rutile GeO2 in P42/mnm, Tc on Ge's site, charge 0, spin 3/2, about D2h symmetry, nucleus: Tc with 6 O at 1.97 to 1.98 Å, part of the defect and with the most spin by HSE06 hybrid DFT (remark: transition-metal guests' couplings missed their lab check; the orbital term is left out, and may be large) -> ⁹⁹Tc hyperfine A-tensor eigenvalue with the smallest absolute value -316 MHz, intermediate-magnitude principal value of the ⁹⁹Tc hyperfine tensor -325 MHz, ⁹⁹Tc principal hyperfine coupling constant of largest magnitude -337 MHz, core-electron part of the hyperfine constant A$_{iso}$(⁹⁹Tc) -78.5 MHz